TaW2S5Se [Cm], phosphorus incorporated on the sulfur sublattice (site 3 of 3), P doping level: 5% / HSE06+D3(BJ) (remark: doubtful: this method may have relaxed the cell to another structure than the given one) / average DOS within approximately ±0.4 eV of the Fermi level 0.259 states/eV per atom
Ga2SiS [I-42d], indium incorporated on the gallium sublattice, 1/20 substitution / PBEsol / ΔE_sub 0.35 eV
Rh3Al4 [R-3m] / r2SCAN+D3(BJ)-ATM / computed E_g 0.00 eV
ordered GaP0.75Sb0.25 [P3m1], neutral phosphorus vacancy defect (site 3 of 3), supercell size: 32 atoms / PBEsol (remark: doubtful) / net magnetic moment of the simulation cell (spin only) 0.447 μ_B / largest local spin magnetic moment μ_spin 0.042 μ_B
α-tantalum hemicarbide, lutetium incorporated on the tantalum sublattice, 1/18 substitution / MS0 / average DOS within approximately ±0.4 eV of the Fermi level 0.377 states/eV per atom
ScInAl [P-6m2], (11-20) slab, 13.9-Å-thick slab / N12-SX / average DOS within approximately ±0.2 eV of the Fermi level 0.318 states/eV per atom
Pb4CdTe5 [C2/m], (100) slab, 15.4-Å-thick slab / HSE06 / computed E_g 0.99 eV
ordered MgBr0.5I1.5 [Pm], free-standing 2D crystal, 1L / TASK / computed E_g 5.81 eV
Ti2FeCoSb2 [R3m], neutral Sb vacancy (next to 1 Co and 3 Fe), 24-atom cell / r2SCAN+rVV10 (remark: doubtful) / spin polarization near E_F -42.49 % / net magnetic moment of the simulation cell (spin only) 3.032 μ_B / largest local spin magnetic moment μ_spin 2.349 μ_B
TaMo3Se6Te2 [P1], I substituting for Te (next to 1 Mo and 2 Ta), 1 in 4 / rev-vdW-DF2 / average DOS within approximately ±0.4 eV of the Fermi level 0.235 states/eV per atom
Ba3Ga4Si2 [C2/m] / LDA (remark: doubtful: it includes the strain energy of another functional's geometry) / heat of formation -0.49 eV/atom
BaSnBi2 [Cmcm], (110) surface, 9.0 Å film / HSE06 / E_vac − E_F 2.77 eV
ZnAlGaSeTe3 [P1] / PET-OMat-S (machine-learned potential) / isotropic shear modulus μ (Hill approximation) 19.63 GPa / E_VRH 48.54 GPa / ω_max(Γ) of the simulation cell 324.8 cm⁻¹ / formation energy referenced to the P1 phases of ZnAl2SeTe3 and ZnGa2SeTe3 0.789 meV/atom / Voigt-Reuss-Hill Poisson ratio ν_VRH 0.236 / polycrystalline longitudinal sound velocity 3.397 km/s
NbAu2Zn3 [P4/mmm], (110) slab, 8.1-Å-thick slab / r2SCAN / E_vac − E_F 4.45 eV
PtNiSb4 [P2/m], (110) surface, 6.3 Å film / PBEsol / E_surf 0.72 J m⁻²
Li3TaO4 [C2/m], (010) surface, 6.1 Å film / HSE06 / mean nearest-neighbour (NN) spacing 1.902 Å / slab thickness d between the centres of the outermost atoms 5.178 Å / separation of the closest pair of atoms 1.816 Å
LaYTl2S4 [P2/m], chlorine incorporated on the sulfur sublattice (next to 2 La, 3 Tl and 1 Y), 1/16 substitution / r2SCAN+rVV10 / computed maximum bandgap in the neighbourhood of the Fermi energy 1.936 eV / computed energy separation between the highest filled and lowest empty states 0.000 eV
Mg6MnGa2 [P-62m], (10-10) slab, 20.8-Å-thick slab / r2SCAN (remark: not the ground state) / mean nearest-neighbour (NN) spacing 2.883 Å / slab thickness d between the centres of the outermost atoms 19.08 Å / separation of the closest pair of atoms 2.828 Å
YAu3 [Pmmn], gallium incorporated on the gold sublattice (site 1 of 2), 1/24 substitution / vdW-DF2 / average DOS within approximately ±0.4 eV of the Fermi level 0.364 states/eV per atom
Co2Pt, film, in (001) orientation,, around 11 angstroms thick, outermost cobalt swapped out for nickel / LDA / net magnetic moment μ 1.09 μ_B/atom
Ga5As3Te3 [Pmm2], cadmium incorporated on the gallium sublattice (next to 3 As and 1 Te), 1/15 substitution / r2SCAN / a 4.063 Å / cell length b 12.36 Å / c 5.881 Å / average nearest-neighbor distance at the 4-coordinate dopant site 2.647 Å / volumetric strain based on volume per atom 1.052 %
TiPt4Se10 [P-3m1], bismuth incorporated on the platinum sublattice (site 1 of 2), 1/12 substitution / HISS / average DOS within approximately ±0.4 eV of the Fermi level 0.125 states/eV per atom
Y2Cu2O5 [C2/m] / OFR2 / average DOS within approximately ±0.2 eV of the Fermi level 0.295 states/eV per atom
Nb2MoVS8 [Pmm2], neutral sulfur vacancy defect (next to 2 Mo and 1 Nb), supercell size: 24 atoms / r2SCAN+D3(BJ) / mean outward relaxation of the nearest neighbours around the defect 0.039 Å / max. displacement of host atoms 0.164 Å